Calculated properties

Formula, Case, Theory, Remark, Result
"O-covered TiN(100) at a coverage of 2.8 O atoms/nm², starting from the clean surface", "reaction H2O(g) → O(surface) + H2(g), 0.71 nm² cell", r2SCAN+rVV10, "not checked against measurements; a rebuilt layer, which a real surface needn't reach", mean reaction energy (from zero up to this coverage) -0.64 eV
"initially bare α-MoO3(010), after replacing 1.5 O per nm² by 2 F each", "reaction O(surface) + 2 HF(g) → 2 F(surface) + H2O(g), 1.29 nm² cell", rev-vdW-DF2//r2SCAN+rVV10, not checked against measurements; the slab may be too thin, mean reaction energy (from zero up to this coverage) -0.19 eV; mean reaction energy (from 0.8 per nm² up to this coverage) -0.53 eV
"Cl-adsorbed Al(100) (θ = 0.8 Cl/nm², initially adsorbate-free surface)", "reaction HCl(g) → Cl(surface) + 1/2 H2(g), 1.27 nm² cell", RPBE//r2SCAN+rVV10, r2SCAN+rVV10 missed its lab check, mean reaction energy (from zero up to this coverage) -0.85 eV
"a-HfO2 surface after ligand exchange of 5.0 OH/nm² by Cl, starting from 6.7 OH/nm²", "reaction OH(surface) + HCl(g) → Cl(surface) + H2O(g), 1.20 nm² cell", r2SCAN+rVV10, "not checked against measurements; a rebuilt layer, which a real surface needn't reach; one patch of a glass that a learned potential made", mean reaction energy (from zero up to this coverage) -0.25 eV; mean reaction energy (from 3.3 per nm² up to this coverage) 0.07 eV
"Br-adsorbed Cu(111) (θ = 13.7 Br/nm², initially adsorbate-free surface)", "reaction Br(g) → Br(surface), 0.66 nm² cell", r2SCAN+rVV10, "this method missed its lab check; a rebuilt layer, which a real surface needn't reach", mean reaction energy (from zero up to this coverage) -2.54 eV
"OH/H2O-terminated GaN(0001) (3:1, one ligand on every top Ga) after HF adsorption at 7.6 nm⁻²", "reaction HF(g) → HF(surface, split or whole), 1.05 nm² cell", RPBE//r2SCAN+rVV10, "not checked against measurements; a rebuilt layer, which a real surface needn't reach; the polar slab has an unscreened field; the starting surface has a lower form", mean reaction energy (from zero up to this coverage) -0.61 eV; mean reaction energy (from 5.7 per nm² up to this coverage) -0.70 eV
"Si0.5Ge0.5(100)-(2×1), with one H on each dimer atom, after replacing 0.8 H per nm² by Br", "reaction H(surface) + HBr(g) → Br(surface) + H2(g), 1.23 nm² cell", RPBE//r2SCAN+rVV10, r2SCAN+rVV10 missed its lab check on metals; one random arrangement of the alloy, mean reaction energy (from zero up to this coverage) -0.69 eV
"fluorinated monoclinic-phase ZrO2(-111) in a rearranged configuration carrying F, with O atoms replaced at an areal density of 3.0 nm⁻², each by 2 F", "reaction O(surface) + F2(g) → 2 F(surface) + 1/2 O2(g), 1.33 nm² cell", rev-vdW-DF2//r2SCAN+rVV10, "not checked against measurements; a rebuilt layer, which a real surface needn't reach", mean reaction energy (from zero up to this coverage) -4.13 eV
"Cl-covered RuAl(110) at a coverage of 12.0 Cl atoms/nm², starting from the clean surface", "reaction 1/2 Cl2(g) → Cl(surface), 1.00 nm² cell", RPBE//r2SCAN+rVV10, "r2SCAN+rVV10 missed its lab check; a rebuilt layer, which a real surface needn't reach; r2SCAN+rVV10's magnetism here may be an artefact", mean reaction energy (from zero up to this coverage) -1.46 eV; mean reaction energy (from 8.0 per nm² up to this coverage) -1.00 eV
Si(110) with one H on every top Si atom after H→Br exchange of 0.8 per nm², "reaction H(surface) + HBr(g) → Br(surface) + H2(g), 1.25 nm² cell", RPBE//r2SCAN+rVV10, r2SCAN+rVV10 missed its lab check on metals, mean reaction energy (from zero up to this coverage) -0.57 eV
"AlN(10-10), with one OH on each top Al and one H on each top N, after replacing 6.5 OH per nm² by Cl", "reaction OH(surface) + HCl(g) → Cl(surface) + H2O(g), 0.93 nm² cell", RPBE//r2SCAN+rVV10, not checked against measurements; the starting surface has a lower form, mean reaction energy (from zero up to this coverage) 0.04 eV; mean reaction energy (from 4.3 per nm² up to this coverage) 0.18 eV
"Br-adsorbed Ir(111) (θ = 5.2 Br/nm², initially adsorbate-free surface)", "reaction Br(g) → Br(surface), 0.76 nm² cell", r2SCAN+rVV10, this method missed its lab check, mean reaction energy (from zero up to this coverage) -3.16 eV
"(010) face of orthorhombic NiSi (Pnma, b shortest), initially bare, with iodine adsorbed at an areal density of 10.6 atoms nm⁻²", "reaction HI(g) → I(surface) + 1/2 H2(g), 1.13 nm² cell", rev-vdW-DF2//r2SCAN+rVV10, "not checked against measurements; a rebuilt layer, which a real surface needn't reach; the starting surface has a lower form", mean reaction energy (from zero up to this coverage) -1.00 eV
"initially bare bixbyite In2O3(111), after adsorbing 5.1 HCl per nm²", "reaction HCl(g) → HCl(surface, split or whole), 1.78 nm² cell", r2SCAN+rVV10, "not checked against measurements; a rebuilt layer, which a real surface needn't reach", mean reaction energy (from zero up to this coverage) -1.85 eV; mean reaction energy (from 3.4 per nm² up to this coverage) -1.35 eV
"Ge(100) slab with H surface coverage of 3.1 atoms per square nanometre, built from the bare p(2×2) surface with buckled dimers", "reaction 1/2 H2(g) → H(surface), 1.28 nm² cell", RPBE//r2SCAN+rVV10, r2SCAN+rVV10 missed its lab check on metals, mean reaction energy (from zero up to this coverage) -0.35 eV; mean reaction energy (from 1.6 per nm² up to this coverage) -0.35 eV
"OH-terminated amorphous SiO2 (restructured, HCl uptake of 4.1 molecules nm⁻²)", "reaction HCl(g) → HCl(surface, split or whole), 1.45 nm² cell", RPBE//r2SCAN+rVV10, "not checked against measurements; a rebuilt layer, which a real surface needn't reach; one patch of a glass that a learned potential made", mean reaction energy (from zero up to this coverage) -0.17 eV; mean reaction energy (from 2.8 per nm² up to this coverage) -0.16 eV
"rearranged form of amorphous Al2O3 with OH, after replacing 3.6 OH per nm² by Br", "reaction OH(surface) + 1/2 Br2(g) → Br(surface) + 1/2 O2(g) + 1/2 H2(g), 1.11 nm² cell", rev-vdW-DF2//r2SCAN+rVV10, "not checked against measurements; a rebuilt layer, which a real surface needn't reach; one patch of a glass that a learned potential made", mean reaction energy (from zero up to this coverage) 1.90 eV
surface formed by adsorbing HCl on bare rutile TiO2(110) at an areal density of 3.5 nm⁻², "reaction HCl(g) → HCl(surface, split or whole), 1.15 nm² cell", RPBE//r2SCAN+rVV10, "not checked against measurements; a rebuilt layer, which a real surface needn't reach; sensitive to the slab's thickness", mean reaction energy (from zero up to this coverage) -0.48 eV; mean reaction energy (from 2.6 per nm² up to this coverage) -0.31 eV
"hydroxylated rutile SnO2(110), with 4.7 terminal OH and 4.7 bridging OH per nm², after adsorbing 0.8 HF per nm²", "reaction HF(g) → HF(surface, split or whole), 1.29 nm² cell", rev-vdW-DF2//r2SCAN+rVV10, not checked against measurements; sensitive to the slab's thickness, mean reaction energy (from zero up to this coverage) -0.79 eV
rearranged clean β-Ga2O3(010) following O → 2 Br substitution at 5.1 sites/nm², "reaction O(surface) + 2 HBr(g) → 2 Br(surface) + H2O(g), 1.37 nm² cell", HSE06//r2SCAN+rVV10, "not checked against measurements; a rebuilt layer, which a real surface needn't reach", mean reaction energy (from zero up to this coverage) -1.72 eV; mean reaction energy (from 2.9 per nm² up to this coverage) -0.87 eV
initially bare amorphous InGaZnO4 surface after substitution of 2 Br for each of 6.0 O atoms per nm², "reaction O(surface) + Br2(g) → 2 Br(surface) + 1/2 O2(g), 1.16 nm² cell", RPBE//r2SCAN+rVV10, "not checked against measurements; a rebuilt layer, which a real surface needn't reach; one patch of a glass that a learned potential made", mean reaction energy (from zero up to this coverage) -0.34 eV
"initially bare Pt(111), after adsorbing 15.0 Cl per nm²", "reaction Cl(g) → Cl(surface), 0.80 nm² cell", rev-vdW-DF2//r2SCAN+rVV10, "r2SCAN+rVV10 missed its lab check; a rebuilt layer, which a real surface needn't reach; r2SCAN+rVV10's magnetism here may be an artefact", mean reaction energy (from zero up to this coverage) -2.41 eV
"O-adsorbed Ru(10-10) (θ = 26.2 O/nm², initially adsorbate-free surface)", "reaction 1/2 O2(g) → O(surface), 0.92 nm² cell", r2SCAN+rVV10, "this method missed its lab check; a rebuilt layer, which a real surface needn't reach; r2SCAN+rVV10's magnetism here may be an artefact", mean reaction energy (from zero up to this coverage) -1.88 eV; mean reaction energy (from 17.4 per nm² up to this coverage) -1.35 eV
"Cl-adsorbed Pd(110) (θ = 1.2 Cl/nm², initially adsorbate-free surface)", "reaction HCl(g) → Cl(surface) + 1/2 H2(g), 0.86 nm² cell", rev-vdW-DF2//r2SCAN+rVV10, r2SCAN+rVV10 missed its lab check; its electronic state is in doubt; r2SCAN+rVV10's magnetism here may be an artefact, mean reaction energy (from zero up to this coverage) -1.10 eV
"initially bare bixbyite Y2O3(111), after adsorbing 6.2 HCl per nm²", "reaction HCl(g) → HCl(surface, split or whole), 1.94 nm² cell", (RPA+rSE)@PBEsol//r2SCAN+rVV10, "not checked against measurements; a rebuilt layer, which a real surface needn't reach; rSE may overbind here", mean reaction energy (from zero up to this coverage) -2.03 eV
"I-covered NiAl(110) at a coverage of 13.0 I atoms/nm², starting from the clean surface", "reaction 1/2 I2(g) → I(surface), 0.92 nm² cell", r2SCAN+rVV10, "this method missed its lab check; a rebuilt layer, which a real surface needn't reach", mean reaction energy (from zero up to this coverage) -0.94 eV; mean reaction energy (from 8.7 per nm² up to this coverage) -0.02 eV
fluorinated (0001) surface of wurtzite ZnO (5.6 bridging fluorine atoms per nm²) after exchanging 5.5 oxygen atoms per nm² for 2 fluorine atoms apiece, "reaction O(surface) + 2 HF(g) → 2 F(surface) + H2O(g), 1.08 nm² cell", HSE06//r2SCAN+rVV10, not checked against measurements; the polar slab has an unscreened field, mean reaction energy (from zero up to this coverage) -1.54 eV; mean reaction energy (from 3.7 per nm² up to this coverage) -1.53 eV
"β-Si3N4(0001) with 6.0 OH and 6.0 NH per nm², after replacing 4.0 OH per nm² by F", "reaction OH(surface) + HF(g) → F(surface) + H2O(g), 1.50 nm² cell", rev-vdW-DF2//r2SCAN+rVV10, not checked against measurements; the starting surface has a lower form, mean reaction energy (from zero up to this coverage) -0.35 eV; mean reaction energy (from 2.0 per nm² up to this coverage) -0.34 eV
"S-adsorbed Mo(110) (θ = 1.2 S/nm², initially adsorbate-free surface)", "reaction S(g) → S(surface), 0.84 nm² cell", rev-vdW-DF2//r2SCAN+rVV10, r2SCAN+rVV10 missed its lab check, mean reaction energy (from zero up to this coverage) -6.22 eV
"OH-terminated amorphous Ta2O5 (restructured, HF uptake of 1.6 molecules nm⁻²)", "reaction HF(g) → HF(surface, split or whole), 1.27 nm² cell", HSE06//r2SCAN+rVV10, not checked against measurements; one patch of a glass that a learned potential made, mean reaction energy (from zero up to this coverage) -1.23 eV; mean reaction energy (from 0.8 per nm² up to this coverage) -1.37 eV
"4H-SiC(0001), with one H on each top Si atom, after adsorbing 6.1 O per nm²", "reaction O(g) → O(surface), 0.98 nm² cell", RPBE//r2SCAN+rVV10, "r2SCAN+rVV10 missed its lab check on metals; a rebuilt layer, which a real surface needn't reach; on the hexagonally stacked one of this polytype's two terraces; this coverage is unstable against its neighbours, or a lower structure was missed", mean reaction energy (from zero up to this coverage) -6.19 eV